First-principles data

## gaseous Co(C2H5)(CO)3
ωB97X-D3(BJ) results
dipole moment: 2.38 D